Calculated properties

We ran vdW-DF on a (110)-oriented surface of HfAuAg (P4/mmm, no. 123) (d$_{slab}$ = 5.0 Å) and found that its work function is 4.0 eV.